{"formula": "B6 Ce1 Fe1 Mn1", "sg": "No. 12", "xc": "DFT (r2SCAN)", "largest atom-resolved magnetic moment [μB]": 1.97, "saturation magnetisation μ_0M_s [T]": 0.00, "magnitude of the spin polarization at the Fermi level [%]": 0.00, "ferromagnetic stabilization energy relative to the lowest competing magnetic order [meV per magnetic atom]": -86}